hybrid DFT (HSE06) run on WTe2, sheet finished: electron affinity χ = 3.31 eV
DFT-PBE run on WSeTe, isolated sheet, ε = +1% along the shortest lattice translation, zero transverse strain finished: electron affinity χ = 3.43 eV
DFT (r2SCAN) run on SnSSe, isolated sheet (remark: doubtful) finished: electron affinity χ = 5.73 eV
DFT-PBE run on tungsten disulfide (WS2), isolated sheet finished: electron affinity χ = 3.89 eV
hybrid DFT (HSE06) run on MoSSe, isolated sheet, ε = +3.6% along the shortest lattice translation, zero transverse strain (remark: doubtful) finished: electron affinity χ = 3.97 eV
PW91 run on gallium telluride (GaTe), isolated sheet, in-plane uniaxial ε = +6%, ⊥ shortest lattice translation finished: electron affinity χ = 4.29 eV
DFT (r2SCAN) run on As4P3I3, isolated sheet, +1% in-plane biaxial strain (remark: doubtful) finished: electron affinity χ = 5.26 eV
PBE+D3(BJ) run on BaPbSn2F8, sheet, -1.5% biaxial strain in its plane finished: electron affinity χ = 1.67 eV
LAK run on PbP (lead phosphide), isolated sheet finished: electron affinity χ = 4.74 eV
DFT (r2SCAN) run on NbReS4, sheet finished: electron affinity χ = 4.63 eV
DFT (r2SCAN) run on ZrS2, sheet, -1.5% biaxial strain in its plane finished: electron affinity χ = 5.30 eV
DFT-PBE run on HfZrS2Se2, isolated sheet, +2% in-plane biaxial strain finished: electron affinity χ = 5.21 eV
HSE06@PBE run on GeSb2S2Te2, isolated sheet (remark: doubtful: the step to a band edge, which was taken from another method's bands, may not hold here) finished: electron affinity χ = 4.77 eV
DFT-PBEsol run on bismuth telluroiodide (BiTeI), isolated sheet (remark: doubtful) finished: electron affinity χ = 4.38 eV
vdW-DF-cx run on PbFI, isolated sheet, +1.5% in-plane biaxial strain finished: electron affinity χ = 4.35 eV
SCAN run on Cr2I2ClBr3, sheet, +1% biaxial strain in its plane (remark: doubtful) finished: electron affinity χ = 4.83 eV
PBE+rVV10L run on BiSbTe3, isolated sheet, +3.2% in-plane biaxial strain finished: electron affinity χ = 4.78 eV
DFT (r2SCAN) run on hafnium diselenide (HfSe2), isolated sheet finished: electron affinity χ = 4.90 eV
DFT-PBEsol run on BiSbSeTe2, isolated sheet (remark: doubtful) finished: electron affinity χ = 4.25 eV
PBE0 run on lead(II) oxide (PbO), isolated sheet, +1.5% in-plane biaxial strain finished: electron affinity χ = 1.43 eV
PBE0@PBE run on ordered Ga0.5Al0.5Te, isolated sheet, +1.6% in-plane biaxial strain (remark: doubtful) finished: electron affinity χ = 3.13 eV
HSE06@PBE run on ordered Hf0.5Zr0.5Se2, isolated sheet finished: electron affinity χ = 4.70 eV
DFT-PBE run on Bi2Se2Te, sheet finished: electron affinity χ = 4.89 eV
DFT-PBEsol run on Mg2SnBr6, sheet, +0.8% biaxial strain in its plane finished: electron affinity χ = 3.44 eV
r2SCAN+rVV10 run on Sn2SiGeSe8, sheet finished: electron affinity χ = 5.74 eV
hybrid DFT (HSE06) run on GST124 (GeSb2Te4), isolated sheet, +3% in-plane biaxial strain (remark: doubtful: the step to a band edge, which was taken from another method's bands, may not hold here) finished: electron affinity χ = 4.69 eV
DFT (r2SCAN) run on Sc2Ge2S5, isolated sheet finished: electron affinity χ = 5.00 eV
WC run on ordered ZrS0.25Se1.75, isolated sheet finished: electron affinity χ = 5.23 eV
MS2 run on ordered MoS1.5Se0.5, isolated sheet (remark: doubtful) finished: electron affinity χ = 3.97 eV
hybrid DFT (HSE06) run on HfSnSeS3, isolated sheet, in-plane uniaxial ε = +0.8%, ⊥ shortest lattice translation finished: electron affinity χ = 6.09 eV
hybrid DFT (HSE06) run on MoS3, sheet (remark: doubtful: the cells may differ in a second way, such as a distortion that only some of them made, so their differences needn't come from the stated change) finished: electron affinity χ = 5.14 eV
RPBE run on boron antimonide (BSb), isolated sheet finished: electron affinity χ = 3.97 eV